r2SCAN+rVV10//rev-vdW-DF2 predicts that hcp Sc (space group P63/mmc) (remark: only collinear orders in a small cell were searched) has a net magnetisation per formula unit of 0.66 Bohr magnetons and a largest atomic magnetic moment of 0.66 Bohr magnetons.
r2SCAN+rVV10//rev-vdW-DF2 gives zinc-blende CoN (remark: has imaginary modes; only collinear orders in a small cell were searched) a net magnetisation per formula unit of 0.71 Bohr magnetons and a largest atomic magnetic moment of 0.72 Bohr magnetons.